{"formula": "Pt2Cu5Ge", "sg": "Pbam", "case": "neutral Cu-on-Pt antisite, 32-atom cell", "xc": "optB88-vdW", "electronic density of states near the Fermi level (within about 0.4 eV) [states/eV per atom]": 0.331}